First-principles data

Task: estimate the DFT-r2SCAN result for Ti2FeRh2CuAl2 in P-4m2.
Answer: N(EF) 0.47 per eV per atom

Task: estimate the DFT-r2SCAN result for CdSiAsP in Cc.
Answer: Pugh's ratio B/G 1.97, compressional wave velocity 5.28 km s⁻¹, speed of sound (transverse waves) 2.91 km s⁻¹, average elastic wave velocity vm 3.24 km s⁻¹, ΘD 341 K and amorphous limit of the lattice thermal conductivity 0.77 W/m-K

Task: estimate the r2SCAN+SOC result for Mg3PN in Pnma, #62.
Answer: band gap Eg including spin-orbit coupling (r2SCAN) 2.05 eV

Q: What does DFT-r2SCAN give for CsSF5 in P21/m, #11?
A: The theoretical E_gap is 5.51 eV.

Task: estimate the r2SCAN+rVV10 result for C6H6BrClKNO3S in P21/c, #14.
Answer: Bader volume averaged over K sites 19.2 Å3, Bader volume averaged over C sites 10.5 Å3, Bader volume averaged over O sites 18.1 Å3, Bader volume averaged over N sites 15.8 Å3, Bader volume averaged over H sites 4.9 Å3 and Bader volume averaged over S sites 5.6 Å3

Task: estimate the DFT-r2SCAN result for the Mössbauer signal from 99Ru nuclei in Sr3Ru2Ge7 in Cmmm, #65.
Answer: Ru isomer shift δ (vs. Ru metal) -0.32 mm/s, Ru quadrupole interaction eQV_zz -0.25 mm/s, Vzz at the Ru nucleus -3.23 ×10²¹ V/m² and ηQ(Ru) 0.11

Q: What does DFT-r2SCAN give for δ-Ni2Al3 in P-3m1, #164?
A: The shear modulus G is 100 GPa, the tensile modulus is 245 GPa, the ν is 0.22, the calculated density is 4.87 g/cm^3, the bulk modulus B is 146 GPa and the universal anisotropy index A^U is 0.05.
As measured, it has a Young's modulus of 224 GPa and a density of 4.76 g/cm³ (hexagonal).

Task: estimate the r2SCAN+rVV10 result for Cs2PoBr6 in Fm-3m, #225.
Answer: theoretical E_gap 2.74 eV

Task: estimate the DFT-r2SCAN result for SrAg2Sn2 in C2/m, #12.
Answer: bulk resistivity times mean free path along the axis where the product is largest 19.2 ×10⁻¹⁶ Ω m²

Q: What does DFT-r2SCAN give for Mo3Cr3Ge2 in Pmm2, #25?
A: The Mo 4d orbital occupancy per atom is 5.4, the occupied Mo 4d band center relative to the Fermi level is -2.89 eV, the Cr 3d orbital occupancy per atom is 5.1, the occupied Cr 3d band center relative to the Fermi level is -2.32 eV, the Ge 4s orbital occupancy per atom is 1.2 and the occupied Ge 4s band center relative to the Fermi level is -10.17 eV.

Q: What does r2SCAN shifted to the HSE06 gap give for TmMo2SbO9 in C2/c, #15?
A: The zero-frequency electronic refractive index is 2.06, the electronic dielectric constant is 4.23, the index of refraction at 589 nm is 2.12, the double refraction at long wavelengths is 0.038, the optical birefringence at 589 nm is 0.044 and the Abbe coefficient is 24.

Q: What does DFT-r2SCAN give for Ta3VMn4 in P4/mmm, #123?
A: The interband contribution to ε2 at 3 eV is 24 and the interband contribution to ε2 at 5 eV is 14.

Task: estimate the r2SCAN+SOC result for Sb6O5F8 in P1.
Answer: spin-splitting energy ΔE (VB) 0.00 meV, conduction band spin-splitting energy 32 meV and spin-splitting coefficient α for conduction electrons 0.20 eV Å

Q: What does DFT-r2SCAN give for FeCo5 in C2/m?
A: The V/N is 11.0 Å³/atom.

Task: estimate the DFT-r2SCAN result for Rh3Tl2S2 in R-3m, #166.
Answer: reflectance dip wavelength 450 nm and reflectance at the dip minimum 35 %

Task: estimate the r2SCAN shifted to the HSE06 gap result for La3CdAlS7 in P63, #173.
Answer: index of refraction at 589 nm for light polarized perpendicular to the c-axis 2.62 and index of refraction for c-polarized light (589 nm) 2.61

Q: What does r2SCAN+rVV10 give for C5H6N3Br in P-1, #2?
A: The energy separation between the two highest valence bands is 0.02 eV.

Q: What does DFT-r2SCAN give for YCoP in P63/mmc, #194?
A: The Y 4d PDOS at EF (states/eV/Y atom) is 0.38, the Co 3d PDOS at EF (states/eV/Co atom) is 0.75 and the P 3p PDOS at EF (states/eV/P atom) is 0.21.

Q: What does r2SCAN+rVV10 give for C12H15ClN4O8 in P-1, #2?
A: The theoretical E_gap is 2.25 eV.

Task: estimate the r2SCAN+rVV10 result for the 121Sb Mössbauer spectrum of Cs5Sb2I2 in Cmce.
Answer: Sb Mössbauer isomer shift with respect to InSb -0.07 mm/s, Sb quadrupole interaction eQV_zz 13.72 mm/s, Vzz at the Sb nucleus -31.3 ×10²¹ V/m² and ηQ(Sb) 0.77

Task: estimate the r2SCAN+rVV10 result for KHgAlBr4 in Imma.
Answer: centre of gravity of the occupied Br 4p states with respect to the top of the valence band -2.77 eV

Task: estimate the DFT-r2SCAN result for Cu6ZnIn in P-6m2, #187.
Answer: interband contribution to ε2 at 3 eV 6.8 and interband contribution to ε2 at 5 eV 6.2

Task: estimate the DFT-HSE06 result for CsNi(SCN)3 in P21/c, #14.
Answer: theoretical E_gap 3.40 eV

Q: What does DFT-r2SCAN give for Ag2Zn3Ga8 in Cmmm, #65?
A: The interband contribution to ε2 at 0.5 eV is 165, the interband contribution to ε2 at 0.75 eV is 95, the interband contribution to ε2 at 1 eV is 62, the interband contribution to ε2 at 1.25 eV is 45, the interband contribution to ε2 at 1.5 eV is 45 and the interband contribution to ε2 at 2 eV is 24.

Q: What does DFT-r2SCAN give for La2Pt4InSn in P-3m1?
A: The plasma frequency is 4.66 eV, the Fermi velocity vF (rms) is 5.96 ×10⁵ m/s, the ρ0 × λ is 14.9 ×10⁻¹⁶ Ω m², the lowest free-carrier plasma energy is 3.80 eV, the max. plasma freq. is 5.03 eV and the resistivity–mean free path product along the best axis is 13.1 ×10⁻¹⁶ Ω m².

Task: estimate the DFT-r2SCAN result for Ca3Au9In2 in Immm, #71.
Answer: plasma frequency 4.67 eV, Fermi velocity vF (rms) 7.79 ×10⁵ m/s, ρ0 × λ 18.8 ×10⁻¹⁶ Ω m², lowest free-carrier plasma energy 4.26 eV, max. plasma freq. 4.93 eV and resistivity–mean free path product along the best axis 16.9 ×10⁻¹⁶ Ω m²

Q: What does r2SCAN shifted to the HSE06 gap give for CuVF6 in I4/mmm?
A: The zero-frequency electronic refractive index is 1.54, the electronic dielectric constant is 2.38, the index of refraction at 589 nm is 1.56, the double refraction at long wavelengths is 0.051, the optical birefringence at 589 nm is 0.050 and the Abbe coefficient is 35.

Q: What does r2SCAN+rVV10 shifted to the HSE06 gap give for Na2NpSbTe4 in P2/m?
A: The zero-frequency electronic refractive index is 3.09, the electronic dielectric constant is 9.57, the index of refraction at 589 nm is 3.78, the double refraction at long wavelengths is 0.327, the optical birefringence at 589 nm is 0.849 and the photon energy hν at the 1 per micron onset of direct absorption is 1.88 eV.

Q: What does DFT-r2SCAN give for Sc2AuZn2 in Cm, #8?
A: The N(EF) is 0.61 per eV per atom.

Task: estimate the r2SCAN+rVV10 shifted to the HSE06 gap result for SrHgTc2O8 in P-3m1, #164.
Answer: zero-frequency electronic refractive index 2.00, electronic dielectric constant 3.99, index of refraction at 589 nm 2.19, double refraction at long wavelengths 0.044, optical birefringence at 589 nm 0.160 and photon energy hν at the 1 per micron onset of direct absorption 2.38 eV

Task: estimate the DFT-HSE06 result for Ba3In2NpO9 in P-3m1, #164.
Answer: theoretical E_gap 3.25 eV

Task: estimate the DFT-r2SCAN result for Ca2YOsO6 in P21/c, #14.
Answer: binding energy per atom relative to free atoms (SOC included) 6.06 eV per atom